DFT results

Q: What does DFT-LDA give for HfNSc in P-6m2?
A: The average DOS within approximately ±0.2 eV of the Fermi level is 0.395 states/eV per atom.

Q: What does BEEF-vdW give for PtS8Sn2Ti in P2/m?
A: The computed lowest direct band-gap energy E_dir is 0.528 eV.